DFT results

crystal	case	theory	remark	transition level below conduction band (+2/+1) [eV]	transition level below conduction band (+1/0) [eV]	transition level above valence band (+2/+1) [eV]	transition level above valence band (+1/0) [eV]
self-trapped holes (a peroxide at charge +2) in amorphous Ga-Zn oxide (Ga:Zn = 1:5)	at most a few Å from an O site at E_VBM, starting coordination 4 × Zn (r = 1.90, 1.98, 1.98, 2.01 Å)	r2SCAN	a learned potential made the glass; not checked against measurements, and a related check on crystals missed; a single hole may be bound too weakly; one site in one model; includes a lasting rearrangement of the glass; the holes would rather be in the valence band	1.43	1.49	-0.08	-0.14